{"formula": "α-cristobalite SiO2(101) with 4.9 single silanols per nm²", "case": "band of the O-H stretch of hydrogen-bonded OH bonded to Hf and Si (one mode per cell) at the reacting site before the step O-HfCl3* + Me2NNH2 → O-HfCl2(NHNMe2)* + HCl (earlier: HfCl4 binds at O-H and loses Cl as HCl), 1.6 nm² cell", "xc": "rev-vdW-DF2", "remark": "such values missed their lab check in r2SCAN+rVV10", "harmonic vibrational frequency [cm-1]": 3392}